Computed values

* CsInSe2 [C2/c]: PBEsol volume 36.6 Å^3/atom
* ordered Mg0.5Zn0.5Se [Pmn2_1, no. 31]: PBEsol hole conductivity effective mass (directional harmonic mean) 0.402 m₀, Hill shear modulus 15.99 GPa, E_Hill 40.40 GPa, polycrystalline Poisson's ratio ν (Hill average) 0.263, polycrystalline longitudinal elastic wave velocity vl 3.463 km s⁻¹